DFT results

formula; space group; functional; formation energy [eV/atom]
Li2 O6 V1 W1; P1, No. 1; r2SCAN meta-GGA; -2.46
H2 K1 Sb1; C2, No. 5; r²SCAN+rVV10; -0.17